Within r2SCAN meta-GGA, Pd at the coincidence interface of Mo(110) with N-terminated TiN(111) (most stable site, one solute atom per 0.98 nm², matched at 14:13 surface cells, rotated by 0.8°, TiN strained by 0.2% and -2.7%) (remark: an idealized interface, with no sites tried inside the TiN) is found to have a distance from the Pd solute to the nearest Mo atom of 2.72 angstrom, a distance from the Pd solute to the nearest N atom of 3.51 angstrom, a Bader partial charge of the Pd impurity atom of -0.89 e, a m_Hirshfeld of the Pd solute of 0.00 Bohr magnetons and a site volume of the Pd solute from Voronoi tessellation of 16.2 Å³.